Calculated properties

DD-RSH-CAM predicts that a Gd-on-Li substitution in ferroelectric LiO3Ta has an emission width at 300 K (hole capture at charge +1) of 0.66 eV. DD-RSH-CAM predicts that a Sb-on-S substitution in zincblende SZn (remark: this method missed its lab check on levels) has an emission width at 300 K (electron capture at charge 0) of 0.38 eV. DD-RSH-CAM predicts that vanadium (V, which isn't a vacancy) on Zr's site in ZrO2 (P42/nmc) (remark: a charge may not be stable; this method missed its lab check on levels) has an emission width at 300 K (electron capture at charge 0) of 0.88 eV. DD-RSH-CAM gives an interstitial N atom in corundum (Al2O3) (remark: a lower state may be missing; this method missed its lab check on levels) an emission width at 300 K (hole capture at charge -1) of 1.03 eV. HSE06 predicts that a Ca-on-Ta substitution in B-O5Ta2 (remark: a charge may not be stable) has an emission width at 300 K (electron capture at charge -2) of 0.84 eV. HSE06 predicts that Br on As's site in zinc-blende AlAs (F-43m) (remark: a charge may not be stable) has an emission width at 300 K (hole capture at charge +1) of 0.39 eV. HSE06 gives Mo on Ga's site in beta-Ga2O3 (C2/m) (on the 4i site with 4 O neighbours at a mean 1.85 Å) an emission width at 300 K (electron capture at charge +3) of 0.77 eV. HSE06 predicts that an interstitial Zn atom in ordered Hf0.5Zr0.5O2 (Cmmm, no. 65) (remark: a lower state may be missing; a less sure level; a charge may not be stable; this method missed its lab check on levels) has an emission width at 300 K (hole capture at charge +1) of 0.67 eV. DD-RSH-CAM gives a La-on-Si substitution in alpha-N4Si3 (P31c, no. 159) (6c site, 4-fold coordinated by nitrogen, average site–N distance 1.74 Å) (remark: the carriers may be the host's own; this method missed its lab check on levels) an emission width at 300 K (electron capture at charge 0) of 0.76 eV. DD-RSH-CAM predicts that substitutional Y in diamond cubic Si (Fd-3m, no. 227) (remark: not converged with the cell's size; a charge may not be stable; this method missed its lab check on levels) has an emission width at 300 K (electron capture at charge 0) of 0.27 eV. DD-RSH-CAM gives a Ta-on-Si substitution in 4H-CSi (substitutional site 2a, coordination number 4 with C ligands, mean bond length at the site 1.88 Å) (remark: a lower state may be missing) an emission width at 300 K (hole capture at charge 0) of 0.44 eV. HSE06 gives an Ag-on-Si substitution in sinoite (N2OSi2) an emission width at 300 K (electron capture at charge -1) of 0.64 eV.